Calculated properties

cubic diamond (carbon), tin–vacancy pair, charge 0, spin 1, about D3d symmetry by PBEsol on HSE06 geometries (remark: such values missed their lab check; not corrected for spin contamination) => zero-field splitting D (spin-spin part only) 780 MHz, size of the zero-field splitting E (spin-spin part only) 0.00 MHz
wurtzite aluminum nitride in P6₃mc, no. 186, scandium substituting for aluminum neighboring a native nitrogen interstitial, charge +1, spin 1, about Cs symmetry by r²SCAN on HSE06 geometries (remark: such values missed their lab check; not corrected for spin contamination; values under 150 MHz may be the supercell's) => zero-field splitting D (spin-spin part only) 21168 MHz, size of the zero-field splitting E (spin-spin part only) 40 MHz
α-quartz SiO2 in P3221, Hf on Si's site next to N on O's site, charge +1, spin 1, about C1 symmetry by r²SCAN on HSE06 geometries (remark: such values missed their lab check; not corrected for spin contamination) => zero-field splitting D (spin-spin part only) 52430 MHz, size of the zero-field splitting E (spin-spin part only) 164 MHz
MgO in Fm-3m, N on O's site next to a vacancy of Mg, charge -1, spin 1, about C2v symmetry by PBEsol on HSE06 geometries (remark: such values missed their lab check; not corrected for spin contamination; values under 150 MHz may be the supercell's) => zero-field splitting D (spin-spin part only) 31577 MHz, size of the zero-field splitting E (spin-spin part only) 70 MHz